Simulation summary

## decomposition AlCl3F* → AlCl3* + F* over Al-terminated γ-TiAl(110)
harmonic transition-state theory on optB88-vdW//rev-vdW-DF2 results
remark: the same calculation in rev-vdW-DF2 missed its lab check on barriers
log10 of the forward rate constant in s⁻¹ (200 °C): 9.9
log10 of the forward rate constant in s⁻¹ (300 °C): 10.5
log10 of the forward rate constant in s⁻¹ (400 °C): 10.9
log10 of the backward rate constant in s⁻¹ (300 °C, per site at unit coverages): 10.1

## H loss from cyclo[CH(SiH<sub>2</sub>)CHCHCHCH]* to the surface, giving cyclo[CH(SiH)CHCHCHCH]* + H*, on Ni/Si-terminated NiSi(111)
harmonic transition-state theory on optB88-vdW//rev-vdW-DF2 results
remark: the same calculation in rev-vdW-DF2 missed its lab check on barriers; the surface itself rearranges; a lower path, on which other bonds change too, may exist
log10 of the forward rate constant in s⁻¹ (200 °C): 7.4
log10 of the forward rate constant in s⁻¹ (300 °C): 8.3
log10 of the forward rate constant in s⁻¹ (400 °C): 9.0
log10 of the backward rate constant in s⁻¹ (300 °C, per site at unit coverages): 6.0

## formation of Al(CH<sub>3</sub>CH(CH<sub>2</sub>)CH<sub>3</sub>)2* and CH<sub>3</sub>CH(CH<sub>2</sub>)CH<sub>3</sub>* from Al(CH<sub>3</sub>CH(CH<sub>2</sub>)CH<sub>3</sub>)3* on the NiAl(110) slab with both Al and Ni in the terminating layer
harmonic transition-state theory on RPBE//rev-vdW-DF2 results
remark: the reactant is unbound in this method, so this means little
log10 of the forward rate constant in s⁻¹ (200 °C): 10.0
log10 of the forward rate constant in s⁻¹ (300 °C): 10.4
log10 of the forward rate constant in s⁻¹ (400 °C): 10.7

## surface decomposition of CH<sub>3</sub>CO* to CH<sub>3</sub>C* + O* on the Al termination of RuAl(100)
harmonic transition-state theory on r2SCAN+rVV10//rev-vdW-DF2 results
remark: the same calculation in rev-vdW-DF2 missed its lab check on barriers
log10 of the forward rate constant in s⁻¹ (200 °C): 4.4
log10 of the forward rate constant in s⁻¹ (300 °C): 5.8
log10 of the forward rate constant in s⁻¹ (400 °C): 6.7
log10 of the backward rate constant in s⁻¹ (300 °C, per site at unit coverages): 8.5

## SiBr<sub>2</sub>Cl* → SiBrCl* + Br* on C49 TiSi<sub>2</sub>(021) (Si-terminated, a < c < b setting)
harmonic transition-state theory on rev-vdW-DF2 results
remark: this method missed its lab check on barriers
log10 of the forward rate constant in s⁻¹ (200 °C): 8.7
log10 of the forward rate constant in s⁻¹ (300 °C): 9.4
log10 of the forward rate constant in s⁻¹ (400 °C): 10.0
log10 of the backward rate constant in s⁻¹ (300 °C, per site at unit coverages): 2.9

## bond scission of adsorbed SiHF<sub>2</sub> that gives SiHF* and F* on ruthenium (0001)
harmonic transition-state theory on RPBE//rev-vdW-DF2 results
remark: further bonds break past the saddle
log10 of the forward rate constant in s⁻¹ (200 °C): -0.5
log10 of the forward rate constant in s⁻¹ (300 °C): 1.8
log10 of the forward rate constant in s⁻¹ (400 °C): 3.5

## the reaction MoO* → Mo* + O* on Mo/N-terminated β-Mo2N(001)
harmonic transition-state theory on RPBE//rev-vdW-DF2 results
remark: the saddle has no imaginary mode on a rigid slab
log10 of the forward rate constant in s⁻¹ (200 °C): 0.4
log10 of the forward rate constant in s⁻¹ (300 °C): 2.7
log10 of the forward rate constant in s⁻¹ (400 °C): 4.2
log10 of the backward rate constant in s⁻¹ (300 °C, per site at unit coverages): 10.2

## splitting of chemisorbed CH<sub>2</sub>CHCHCH into adsorbed CHCHCHCH and a hydrogen adatom on Si-terminated MoSi<sub>2</sub>(112) with the tetragonal structure
harmonic transition-state theory on RPBE//rev-vdW-DF2 results
remark: the surface itself rearranges
log10 of the forward rate constant in s⁻¹ (200 °C): -3.2
log10 of the forward rate constant in s⁻¹ (300 °C): -0.4
log10 of the forward rate constant in s⁻¹ (400 °C): 1.6
log10 of the backward rate constant in s⁻¹ (300 °C, per site at unit coverages): 2.0

## the reaction IrH(PF3)3* → Ir(PF3)3* + H* on Si-terminated IrSi(011) (axes b < a < c)
harmonic transition-state theory on RPBE//rev-vdW-DF2 results
log10 of the forward rate constant in s⁻¹ (200 °C): 12.9
log10 of the forward rate constant in s⁻¹ (300 °C): 12.9
log10 of the forward rate constant in s⁻¹ (400 °C): 13.0
log10 of the backward rate constant in s⁻¹ (300 °C, per site at unit coverages): 9.9

## Co(CO)<sub>2</sub>(NO)* fragmentation step giving Co(CO)(NO)* + CO* on a CoSi(100) slab with an Co/Si mixed termination
harmonic transition-state theory on rev-vdW-DF2 results
remark: this method missed its lab check on barriers
log10 of the forward rate constant in s⁻¹ (200 °C): 11.8
log10 of the forward rate constant in s⁻¹ (300 °C): 12.0
log10 of the forward rate constant in s⁻¹ (400 °C): 12.1
log10 of the backward rate constant in s⁻¹ (300 °C, per site at unit coverages): 7.5

## CH<sub>3</sub>N* → CH<sub>2</sub>N* + H* on Ru/Si-terminated RuSi(110) with the CsCl structure
harmonic transition-state theory on r2SCAN+rVV10//rev-vdW-DF2 results
remark: the same calculation in rev-vdW-DF2 missed its lab check on barriers
log10 of the forward rate constant in s⁻¹ (200 °C): 5.1
log10 of the forward rate constant in s⁻¹ (300 °C): 6.4
log10 of the forward rate constant in s⁻¹ (400 °C): 7.4
log10 of the backward rate constant in s⁻¹ (300 °C, per site at unit coverages): 7.2

## O–P bond cleavage in adsorbed PO on Mo(321), leaving O* and P*
harmonic transition-state theory on r2SCAN+rVV10//rev-vdW-DF2 results
remark: the same calculation in rev-vdW-DF2 missed its lab check on barriers
log10 of the forward rate constant in s⁻¹ (200 °C): 12.5
log10 of the forward rate constant in s⁻¹ (300 °C): 12.6
log10 of the forward rate constant in s⁻¹ (400 °C): 12.6
log10 of the backward rate constant in s⁻¹ (300 °C, per site at unit coverages): -1.1

## Langmuir–Hinshelwood step HI* + O* → OH* + I* on Si-terminated CoSi<sub>2</sub>(111)
harmonic transition-state theory on r2SCAN+rVV10//rev-vdW-DF2 results
remark: the same calculation in rev-vdW-DF2 missed its lab check on barriers
log10 of the forward rate constant in s⁻¹ (200 °C, per site at unit coverages): 12.7
log10 of the forward rate constant in s⁻¹ (300 °C, per site at unit coverages): 12.8
log10 of the forward rate constant in s⁻¹ (400 °C, per site at unit coverages): 12.8
log10 of the backward rate constant in s⁻¹ (300 °C, per site at unit coverages): -3.8

## the reaction Zn(N(CH3)2)* → Zn* + N(CH3)2* on W(110)
harmonic transition-state theory on r2SCAN+rVV10//rev-vdW-DF2 results
remark: the same calculation in rev-vdW-DF2 missed its lab check on barriers
log10 of the forward rate constant in s⁻¹ (200 °C): 11.6
log10 of the forward rate constant in s⁻¹ (300 °C): 11.8
log10 of the forward rate constant in s⁻¹ (400 °C): 12.0
log10 of the backward rate constant in s⁻¹ (300 °C, per site at unit coverages): 7.2

## decomposition of chemisorbed or physisorbed AlH(CH<sub>3</sub>)F to surface-bound Al(CH<sub>3</sub>)F and H on Al/Rh-terminated RhAl(110)
harmonic transition-state theory on RPBE//rev-vdW-DF2 results
log10 of the forward rate constant in s⁻¹ (200 °C): 13.0
log10 of the forward rate constant in s⁻¹ (300 °C): 13.1
log10 of the forward rate constant in s⁻¹ (400 °C): 13.1
log10 of the backward rate constant in s⁻¹ (300 °C, per site at unit coverages): 13.0
log10 of the reaction probability per collision from the gas (300 °C): 0.0

## reaction Rh(acac)(CO)2* → Rh(acac)(CO)* + CO* on Rh(111) precovered with 10.2 H per nm², 1.57 nm² cell, acac: acetylacetonate
harmonic transition-state theory on r2SCAN+rVV10//rev-vdW-DF2 results
remark: the same calculation in rev-vdW-DF2 missed its lab check on clean surfaces' barriers; the slab's lower magnetic state isn't used; may be too fast, as any rise to the separated fragments isn't counted
log10 of the forward rate constant in s⁻¹ (200 °C): 10.2
log10 of the forward rate constant in s⁻¹ (300 °C): 10.8
log10 of the forward rate constant in s⁻¹ (400 °C): 11.1
log10 of the reaction probability per collision from the gas (300 °C, if the layer doesn't block it): 0.0

## bond scission of adsorbed CH<sub>3</sub>CHCH that gives CH<sub>3</sub>CCH* and H* on iridium (111)
harmonic transition-state theory on r2SCAN+rVV10//rev-vdW-DF2 results
remark: the same calculation in rev-vdW-DF2 missed its lab check on barriers
log10 of the forward rate constant in s⁻¹ (200 °C): 11.9
log10 of the forward rate constant in s⁻¹ (300 °C): 12.1
log10 of the forward rate constant in s⁻¹ (400 °C): 12.2
log10 of the backward rate constant in s⁻¹ (300 °C, per site at unit coverages): 5.7

## surface decomposition of AlClF* to AlF* + Cl* on the Al termination of Al<sub>3</sub>Ta(110)
harmonic transition-state theory on optB88-vdW//rev-vdW-DF2 results
remark: the same calculation in rev-vdW-DF2 missed its lab check on barriers
log10 of the forward rate constant in s⁻¹ (200 °C): 4.7
log10 of the forward rate constant in s⁻¹ (300 °C): 6.1
log10 of the forward rate constant in s⁻¹ (400 °C): 7.0
log10 of the backward rate constant in s⁻¹ (300 °C, per site at unit coverages): 10.5

## the reaction CuI* + Si* → Cu* + SiI* on Cu(111)
harmonic transition-state theory on RPBE//rev-vdW-DF2 results
remark: only an estimate, as no saddle converged
log10 of the forward rate constant in s⁻¹ (200 °C, per site at unit coverages): 13.0
log10 of the forward rate constant in s⁻¹ (300 °C, per site at unit coverages): 13.1
log10 of the forward rate constant in s⁻¹ (400 °C, per site at unit coverages): 13.1
log10 of the backward rate constant in s⁻¹ (300 °C, per site at unit coverages): 12.8

## elementary step SiFCH<sub>3</sub>* + * → CH<sub>3</sub>* + SiF* on Si-terminated TaSi<sub>2</sub>(10-12)
harmonic transition-state theory on optB88-vdW//rev-vdW-DF2 results
remark: the same calculation in rev-vdW-DF2 missed its lab check on barriers; the barrier may be too low, as DFT didn't follow the whole path
log10 of the forward rate constant in s⁻¹ (200 °C): 1.8
log10 of the forward rate constant in s⁻¹ (300 °C): 3.6
log10 of the forward rate constant in s⁻¹ (400 °C): 4.8
log10 of the backward rate constant in s⁻¹ (300 °C, per site at unit coverages): 2.8

## decomposition of chemisorbed or physisorbed HN(CH<sub>3</sub>)<sub>2</sub> to surface-bound N(CH<sub>3</sub>)<sub>2</sub> and H on Al/Co-terminated CoAl(110)
harmonic transition-state theory on r2SCAN+rVV10//rev-vdW-DF2 results
remark: the same calculation in rev-vdW-DF2 missed its lab check on barriers; the slab's lower magnetic state isn't used
log10 of the forward rate constant in s⁻¹ (200 °C): 4.7
log10 of the forward rate constant in s⁻¹ (300 °C): 6.2
log10 of the forward rate constant in s⁻¹ (400 °C): 7.2
log10 of the backward rate constant in s⁻¹ (300 °C, per site at unit coverages): 1.2
log10 of the reaction probability per collision from the gas (300 °C): -0.7

## decomposition of chemisorbed or physisorbed CH<sub>3</sub>NH to surface-bound CH<sub>2</sub>NH and H on Al/Ir-terminated IrAl(110)
harmonic transition-state theory on r2SCAN+rVV10//rev-vdW-DF2 results
remark: the same calculation in rev-vdW-DF2 missed its lab check on barriers
log10 of the forward rate constant in s⁻¹ (200 °C): 8.2
log10 of the forward rate constant in s⁻¹ (300 °C): 8.9
log10 of the forward rate constant in s⁻¹ (400 °C): 9.5
log10 of the backward rate constant in s⁻¹ (300 °C, per site at unit coverages): 4.8

## surface decomposition of Ni(CH<sub>2</sub>CHCH<sub>2</sub>)* to Ni(CH<sub>2</sub>CCH<sub>2</sub>)* + H* on the Si termination of NiSi<sub>2</sub>(111)
harmonic transition-state theory on optB88-vdW//rev-vdW-DF2 results
remark: the same calculation in rev-vdW-DF2 missed its lab check on barriers; the barrier may be too low, as DFT didn't follow the whole path
log10 of the forward rate constant in s⁻¹ (200 °C): -3.1
log10 of the forward rate constant in s⁻¹ (300 °C): -0.1
log10 of the forward rate constant in s⁻¹ (400 °C): 2.0
log10 of the backward rate constant in s⁻¹ (300 °C, per site at unit coverages): 5.8

## decomposition of chemisorbed or physisorbed AlH(CH<sub>3</sub>)<sub>2</sub>Cl to surface-bound AlH(CH<sub>3</sub>)<sub>2</sub> and Cl on Al/Sc-terminated Al<sub>3</sub>Sc(111)
harmonic transition-state theory on rev-vdW-DF2 results
remark: this method missed its lab check on barriers; no saddle, as the path falls straight to the products
log10 of the forward rate constant in s⁻¹ (200 °C): 10.5
log10 of the forward rate constant in s⁻¹ (300 °C): 10.7
log10 of the forward rate constant in s⁻¹ (400 °C): 10.9
log10 of the backward rate constant in s⁻¹ (300 °C, per site at unit coverages): 9.7

## the reaction Al(C2H5)2Cl* → Al(C2H5)2* + Cl* on Al-terminated θ-CuAl2(001)
harmonic transition-state theory on RPBE//rev-vdW-DF2 results
log10 of the forward rate constant in s⁻¹ (200 °C): 9.1
log10 of the forward rate constant in s⁻¹ (300 °C): 9.6
log10 of the forward rate constant in s⁻¹ (400 °C): 10.0
log10 of the backward rate constant in s⁻¹ (300 °C, per site at unit coverages): 12.2
log10 of the reaction probability per collision from the gas (300 °C): -3.9

## RhH(PF<sub>3</sub>)<sub>3</sub>* decomposition to RhH(PF<sub>3</sub>)<sub>2</sub>* + PF<sub>3</sub>* on an Si-terminated MnP-type RhSi(011) slab with axes labelled so that b < a < c
harmonic transition-state theory on r2SCAN+rVV10//rev-vdW-DF2 results
remark: the same calculation in rev-vdW-DF2 missed its lab check on barriers
log10 of the forward rate constant in s⁻¹ (200 °C): 8.2
log10 of the forward rate constant in s⁻¹ (300 °C): 8.9
log10 of the forward rate constant in s⁻¹ (400 °C): 9.3
log10 of the backward rate constant in s⁻¹ (300 °C, per site at unit coverages): 3.9

## reaction Ti(NH<sub>2</sub>)F<sub>3</sub>* + H* → Ti(NH<sub>2</sub>)F<sub>2</sub>* + HF* on the N/Ti-terminated TiN(100) surface
harmonic transition-state theory on RPBE//rev-vdW-DF2 results
remark: freeing the products takes more than this barrier; a reactant or product has no intact minimum
log10 of the forward rate constant in s⁻¹ (200 °C, per site at unit coverages): -7.9
log10 of the forward rate constant in s⁻¹ (300 °C, per site at unit coverages): -4.1
log10 of the forward rate constant in s⁻¹ (400 °C, per site at unit coverages): -1.4

## cleavage of PtCl2(CO)* into PtCl2* and CO* on PtSi(011) terminated by Si (axis convention b < a < c)
harmonic transition-state theory on optB88-vdW//rev-vdW-DF2 results
remark: the same calculation in rev-vdW-DF2 missed its lab check on barriers
log10 of the forward rate constant in s⁻¹ (200 °C): 2.1
log10 of the forward rate constant in s⁻¹ (300 °C): 4.3
log10 of the forward rate constant in s⁻¹ (400 °C): 5.8
log10 of the backward rate constant in s⁻¹ (300 °C, per site at unit coverages): 7.6